First-principles data

formula	system	functional	remark	initial-state O 1s binding-energy shift (relative to its element's mean in the defect-free film) [eV]	initial-state O 1s binding-energy shift (relative to the same atom without the defect) [eV]
underdense amorphous InGaZnO4 of density 5.24 g/cm³	O atom (bonded to 2 In and 2 Zn; 3.73 Å from the defect) at interstitial H (charge -1; as a hydroxyl; nearest metals In at 2.6 Å, In at 2.6 Å, Ga at 2.7 Å, Ga at 2.8 Å and In at 2.8 Å)	r2SCAN	not checked against measurements; a learned potential made the glass; metals trap two of the electrons, and in HSE06 such forms are almost never as stable as charge +1; without the cell's charged background, about 0.2 eV higher per unit of positive charge; with the core hole its sign may differ	0.52	0.06
amorphous In-Ga-Zn-O (In:Ga:Zn = 2:1:1)	O atom (bonded to 1 Ga and 3 Zn; 2.89 Å from the defect) at an O vacancy (charge +2; the missing O was bonded to 2 Ga and 1 Zn; nearest metals Zn at 2.0 Å, Ga at 2.2 Å, Ga at 2.3 Å, Ga at 2.5 Å and Ga at 3.3 Å)	r2SCAN	not checked against measurements; a learned potential made the glass; without the cell's charged background, about 0.2 eV higher per unit of positive charge; with the core hole its sign may differ	0.72	0.19
amorphous In-Ga-Zn-O (In:Ga:Zn = 2:1:3)	O atom (bonded to 3 In and 1 Zn; 2.67 Å from the defect) at an O vacancy (charge +2; the missing O was bonded to 1 In and 2 Zn; nearest metals Zn at 2.2 Å, Zn at 2.3 Å, In at 2.4 Å, Zn at 3.1 Å and In at 3.1 Å)	r2SCAN	not checked against measurements; a learned potential made the glass; without the cell's charged background, about 0.2 eV higher per unit of positive charge; with the core hole its sign may differ	0.14	0.17
In2O3 in the amorphous state	O atom (bonded to 4 In; 3.47 Å from the defect) at an O vacancy holding two H (charge +2; as one H on metal and a hydroxyl; the missing O was bonded to 4 In; nearest metals In at 2.0 Å, In at 2.3 Å, In at 2.4 Å, In at 3.0 Å and In at 3.7 Å)	r2SCAN	not checked against measurements; a learned potential made the glass; without the cell's charged background, about 0.2 eV higher per unit of positive charge; with the core hole its sign may differ	0.38	0.37